Computed values

tetragonal Al1 Mo2 Ta1 W2 (I4/mmm) was studied in EAM (force field), where its elastic stiffness coefficient c44 equals 95.32 GPa, its Poisson's ratio (Voigt–Reuss–Hill average) equals 0.323, its polycrystalline P-wave velocity equals 5.144 km/s, its transverse wave speed cT in a polycrystalline solid equals 2.629 km/s and its Debye temperature from elastic constants equals 344.3 K.

Within MACE-MPA-0 (machine-learned potential), tetragonal Mn1 Pd6 Zn1 (P4/mmm) is found to have an elastic stiffness coefficient c44 of 75.45 GPa, a Poisson's ratio (Voigt–Reuss–Hill average) of 0.342, a polycrystalline P-wave velocity of 4.432 km/s, a transverse wave speed cT in a polycrystalline solid of 2.174 km/s and a Debye temperature from elastic constants of 293.1 K.

Within PET-OMAD-S (machine-learned potential), hexagonal Cu1 Ge1 Sr1 (P63/mmc) is found to have an elastic stiffness coefficient c44 of 27.52 GPa, a Poisson's ratio (Voigt–Reuss–Hill average) of 0.303, a polycrystalline P-wave velocity of 4.031 km/s, a transverse wave speed cT in a polycrystalline solid of 2.143 km/s and a Debye temperature from elastic constants of 252.0 K.

W2Zr3C5 (R-3m) was studied in PET-OMat-S (machine-learned potential), where its elastic stiffness coefficient c44 equals 192.8 GPa, its Poisson's ratio (Voigt–Reuss–Hill average) equals 0.243, its polycrystalline P-wave velocity equals 7.010 km/s, its transverse wave speed cT in a polycrystalline solid equals 4.086 km/s and its Debye temperature from elastic constants equals 590.7 K.

Within PET-OMAD-S (machine-learned potential), tetragonal Au2 Bi1 P1 (I-42d) is found to have an elastic stiffness coefficient c44 of 26.11 GPa and a Poisson's ratio (Voigt–Reuss–Hill average) of 0.410.

Within PET-OMat-S (machine-learned potential), hexagonal Ir7 Mo1 (P-6m2) is found to have an elastic stiffness coefficient c44 of 115.8 GPa, a Poisson's ratio (Voigt–Reuss–Hill average) of 0.297, a polycrystalline P-wave velocity of 5.100 km/s, a transverse wave speed cT in a polycrystalline solid of 2.741 km/s and a Debye temperature from elastic constants of 372.8 K.

rhombohedral ordered Mg0.25Hg0.75S0.5Se0.5 (R3m) was studied in PBEsol+D3(BJ), where its elastic stiffness coefficient c44 equals 8.39 GPa, its Poisson's ratio (Voigt–Reuss–Hill average) equals 0.421, its polycrystalline P-wave velocity equals 3.288 km/s, its transverse wave speed cT in a polycrystalline solid equals 1.216 km/s and its Debye temperature from elastic constants equals 138.8 K.

Within Stillinger-Weber (force field), rhombohedral Cd7 S1 Te6 (R3m) is found to have an elastic stiffness coefficient c44 of 19.79 GPa, a Poisson's ratio (Voigt–Reuss–Hill average) of 0.292, a polycrystalline P-wave velocity of 3.576 km/s, a transverse wave speed cT in a polycrystalline solid of 1.937 km/s and a Debye temperature from elastic constants of 201.6 K.